DFT results

r2SCAN+D3(BJ) gives MgAg2SiTe4 (space group I-42m, tetragonal) (remark: doubtful: it includes the strain energy of another functional's geometry) a formation energy of -0.30 eV per atom.

DFT-PBEsol predicts that RbYIn2Br6 (space group R3, rhombohedral) has a formation energy of -1.48 eV per atom.

DFT-PBEsol predicts that MnFe14Co (space group Cmmm, orthorhombic) has a formation energy of 0.02 eV per atom.

MS-B86bl predicts that Sc3Se2S (space group Immm, orthorhombic) (remark: doubtful: it includes the strain energy of another functional's geometry) has a formation energy of -1.66 eV per atom.

LAK predicts that Cu2Sn (space group P6_3/mmc, hexagonal) (remark: doubtful: it includes the strain energy of another functional's geometry) has a formation energy of 0.27 eV per atom.

SCAN predicts that Zr4NbGa3 (space group I4/mmm, tetragonal) (remark: doubtful: it includes the strain energy of another functional's geometry) has a formation energy of -0.52 eV per atom.

PET-OMat-S (machine-learned potential) gives LaHgGa (space group P6_3/mmc, hexagonal) a formation energy of -0.54 eV per atom.

DFT-r2SCAN gives Fe3Pt4In (space group Pmmm, orthorhombic) a formation energy of -0.35 eV per atom.